Computed values

[PBEsol ΔSCF on r²SCAN+rVV10 geometries] adsorbate-free Co(0001), surface Co atom (bonded to 9 Co, and to Br of the adsorbate; level with the adsorbate-free surface's top heavy atom; one of 8 alike) beside reacted SiBr4 (split into BrSi (on Co) and 3 × Br (on Co)), at a coverage of 1.19/nm² (remark: its lab check passed, but had no case like this; other products may be lower; about the mean of a spin-split line): cobalt 2p3/2 core-electron binding energy shift (ΔCEBE) from the same level in the substrate = -0.19 eV